First-principles data

## Hf3AgGa2 [P4/mmm]
DFT-HSE06 results
lowest optical phonon at the zone centre (negative if imaginary): 63.99 cm⁻¹

## Rb4H3I [Pm-3m]
DFT-PBEsol results
bulk modulus: 12 GPa